Calculated properties

Crystal, Space group, Functional, Result, measured
K2Ge2O5, Cc, r2SCAN+rVV10, density 3.26 g/cm³; energy above competing phases 37 meV/atom; cohesive energy 4.63 eV/atom, -
IrPt₂Be₂Zn, "P4/mmm, tetragonal", PBEsol, density 15.44 g/cm³; states at Fermi level 0.272 per eV per atom, -
Li2AuN, F-43m, PBEsol, density 8.31 g/cm³; states at Fermi level 0.20 per eV per atom, -
digold sulfide, "Pn3̄m, cubic", r2SCAN+rVV10, density 9.78 g/cm³; energy above competing phases 23 meV/atom; cohesive energy 3.60 eV/atom, "density = 11 g/cm³ (cubic, 298 K)"
CsCl-type MgPd, Pm-3m, r2SCAN, density 6.91 g/cm³; energy above competing phases -78 meV/atom; cohesive energy 3.62 eV/atom; states at Fermi level 0.40 per eV per atom, -
Ti₃Nb₃HgIn, "R3, rhombohedral", r2SCAN, density 8.45 g/cm³; energy above competing phases 50 meV/atom; states at Fermi level 1.34 per eV per atom, -
Cs₃TlF₆, "Fm3̄m, cubic", r2SCAN, density 4.94 g/cm³; energy above competing phases 28 meV/atom; cohesive energy 3.56 eV/atom, -
Cu₂Si₃P₅, "C2, monoclinic", r2SCAN, density 3.43 g/cm³; energy above competing phases 21 meV/atom; cohesive energy 4.12 eV/atom; states at Fermi level 0.41 per eV per atom, -
Ca₆PbSBr₆Cl₆, "R3̄, rhombohedral", r2SCAN, density 3.15 g/cm³; energy above competing phases 35 meV/atom; cohesive energy 4.01 eV/atom, -
NbSe₂Br₂, "C2/m, monoclinic", optB86b-vdW, density 5.32 g/cm³; energy above competing phases -16 meV/atom, -
Ca₃AlN, "Pm3̄m, cubic", r2SCAN, density 2.28 g/cm³; energy above competing phases 79 meV/atom; cohesive energy 3.52 eV/atom; states at Fermi level 0.60 per eV per atom, -
GeBrF5, C2/c, r2SCAN+rVV10, density 3.90 g/cm³; energy above competing phases 56 meV/atom; cohesive energy 3.39 eV/atom, -
LuSeF, Pmmn, r2SCAN+D4, density 6.60 g/cm³; energy above competing phases 148 meV/atom, -
LiYbBi, "Pnma, orthorhombic", r2SCAN+rVV10, density 8.71 g/cm³; energy above competing phases -61 meV/atom; cohesive energy 3.03 eV/atom, -
LiPdTe, "P4/nmm, tetragonal", r2SCAN, density 6.83 g/cm³; cohesive energy 3.33 eV/atom; states at Fermi level 0.519 per eV per atom, -
SrCaN, "R3̄m, rhombohedral", optB86b-vdW, density 3.04 g/cm³; energy above competing phases 18 meV/atom; states at Fermi level 0.31 per eV per atom, -
CsSb₄F₁₃, "C2, monoclinic", r2SCAN, density 4.56 g/cm³; cohesive energy 3.83 eV/atom, -
Tl₄CaF₆, "R3̄, rhombohedral", r2SCAN, density 6.75 g/cm³; energy above competing phases 46 meV/atom; cohesive energy 3.91 eV/atom, -
strontium dibromide, "Pnnm, orthorhombic", r2SCAN+rVV10, density 3.70 g/cm³; cohesive energy 4.01 eV/atom, "SrBr2 (P4/n): density = 4216 kg/m³ (297 K), cohesive energy = 263.6 kcal/mol, or 3.81 eV per atom"
BiB₃S₆, "R3, rhombohedral", r2SCAN+rVV10, density 3.25 g/cm³; energy above competing phases 40 meV/atom; cohesive energy 4.42 eV/atom, -
Na₂PdO₂, "Immm, orthorhombic", r2SCAN, density 4.55 g/cm³; energy above competing phases -78 meV/atom; cohesive energy 3.62 eV/atom, "Na2PdO2 (orthorhombic): density = 4.6 g/cm³ (X-ray density, X-ray diffraction)"
Cd2Pb, Fm-3m, r2SCAN, density 8.25 g/cm³; energy above competing phases 120 meV/atom; cohesive energy 1.53 eV/atom; states at Fermi level 0.28 per eV per atom, -
Pr₄Sc₅Rh₇O₂₄, "P1̄, triclinic", r2SCAN, density 6.87 g/cm³; energy above competing phases 46 meV/atom, -
LuMgPb, I4/mmm, r2SCAN+rVV10, density 9.06 g/cm³; energy above competing phases -57 meV/atom; cohesive energy 3.61 eV/atom; states at Fermi level 0.28 per eV per atom, -